Calculations on Mo<sub>2</sub>Se<sub>3</sub>Te (P-3m1) with r2SCAN+D3(BJ) (remark: doubtful: the gap is so narrow that the bands may be inverted) yield an orientationally averaged effective hole mass (harmonic average) of 1.708 mₑ.